First-principles data

At the HSE06 on r2SCAN geometries level, an O atom (bonded to 1 Ga and 3 Zn; to 1 Ga and 2 Zn without the defect; 3.58 Å from the defect) at an O vacancy holding one H (charge -1; as H on metal; the missing O was bonded to 2 Ga and 1 Zn; nearest metals Zn at 1.8 Å, Ga at 1.9 Å, Ga at 2.1 Å, Zn at 2.7 Å and Ga at 3.4 Å) in amorphous oxide of Ga and Zn in the atomic ratio 1:2 (remark: such values missed their lab check; a learned potential made the glass; metals trap two of the electrons, and in HSE06 such forms are almost never as stable as charge +1) shows a quadrupole coupling C_Q of ¹⁷O of 3.60 MHz.
According to ωB97M-V/SMD//B3LYP-D4, the aqueous-phase Si-O bond breaking of the silylated oxide or low-k film cluster model Si(CH$_2$Cl)(CH$_3$)$_2$-OSiH$_3$ by HF and H$_3$O⁺ together (3 extra explicit H2O, [preassociated etchant] = 1 M, direct route, no adduct) (remark: this method missed its lab check) has a gas-phase electronic part of the Gibbs energy barrier at 25 °C of -7.0 kJ/mol, a continuum solvation part of the Gibbs energy barrier at 25 °C of 27.4 kJ/mol, a zero-point part of the Gibbs energy barrier at 25 °C of 6.0 kJ/mol, a thermal enthalpy part of the Gibbs energy barrier at 25 °C of 0.2 kJ/mol and an entropic (-TΔS) part of the Gibbs energy barrier at 25 °C of 55.0 kJ/mol.
At the ωB97M-V/SMD//B3LYP-D4 with no outer waters level, the aqueous conversion of [Ca(C2H5O7P2)(H2O)6]⁻ (distorted capped trigonal prismatic, singlet, ligand bound by 1 phosphoryl O, protonated at alcohol O and phosphoryl O) to [Ca(C2H5O7P2)(H2O)4]⁻ (octahedral, singlet, ligand bound by 2 phosphoryl O, protonated at alcohol O and phosphoryl O) (balanced by liquid water; ligand, in any protonation state: 1-hydroxyethane-1,1-diphosphonate) (remark: not checked against measurements) shows a standard Gibbs energy change at 25 °C of -21.8 kJ/mol.
At the RPBE ΔSCF on r2SCAN+rVV10 geometries level, a C atom (in C6H5CoO; bonded to H, 2 C and Co; one of 5 alike) of the adsorbed product of the step CoCp(CO)2 → Co(C5H5)(CO)* + CO* on bare Ni(111) surface (adsorbed at an areal density of 1.20/nm²) (remark: not checked against measurements; the product may have lower forms) shows a core-level C 1s binding-energy shift (relative to C bonded to H, 2 C and Co in gaseous CoCp(CO)2, after adding the adsorbate-free surface's work function) of -1.85 eV.
According to r2SCAN ΔSCF, a Ga atom (neighbours O at 1.80, 1.85 and 1.87 Å; H at 1.57 Å; nearest metal Zn at 3.00 Å; 1.57 Å from the defect) at an O vacancy holding two H (charge 0; as two H on metals; the missing O was bonded to 2 Ga and 1 Zn; nearest metals Ga at 1.7 Å, Ga at 2.0 Å, Zn at 2.4 Å, Zn at 3.0 Å and Zn at 3.3 Å) in amorphous Ga-Zn oxide (Ga:Zn = 1:1) (remark: not checked against measurements; a learned potential made the glass) has a core-level Ga 2p binding-energy shift (relative to its element's mean in the defect-free film) of -0.59 eV.
At the r2SCAN+rVV10 level, the band of the O-H stretch of weakly hydrogen-bonded OH bonded to Si (3 modes per cell) at the reacting site before the step O-HfBr3* + H2O → O-HfBr2(OH)* + HBr (earlier: HfBr4 binds at O-H and loses Br as HBr) on (101)-oriented alpha-cristobalite SiO$_2$ with 4.9 Q3 Si-OH surface sites per nm² (1.6 nm² surface cell) (remark: such values missed their lab check in r2SCAN+rVV10) shows a harmonic wavenumber of the band's lowest mode of 3755 cm-1, a harmonic wavenumber of the band's highest mode of 3779 cm-1, a harmonic wavenumber (as seen by a field normal to the surface) of 3757 cm-1 and a harmonic wavenumber (as seen by a field parallel to the surface) of 3764 cm-1.
At the DFT (r2SCAN) level, S on Si's site with added H near the interface of pseudomorphic Si0.75Ge0.25 on Si(001) (d$_{int}$ = 3.3 Å (in Si$_{0.75}$Ge$_{0.25}$, from interface #1)) (remark: one site in one model; not checked against measurements) shows a passivation reaction energy (negative if exothermic) exchanging atoms with H2 molecules (Fermi level at mid-gap of Si0.75Ge0.25) of -0.20 eV.
According to HSE06 ΔSCF on r2SCAN+rVV10 geometries, an O atom (in CHO2; bonded to C, and to La of the surface; accepting 3 H bonds from O) of reacted HCOOH (split into CHO2 (on La) and H (on O)) on hydroxylated hexagonal La2O3(0001), with 10.0 OH per nm² (coverage 0.83 per nm²) (remark: its lab check passed, but had no case like this; one of several forms of this termination; the surface is metastable, as it has a lower form; other products may be lower; a little less sure, as it converged slowly) has a core-level O 1s binding energy (from the vacuum level of the adsorbate-free surface, calibrated to one measured line) of 535.08 eV.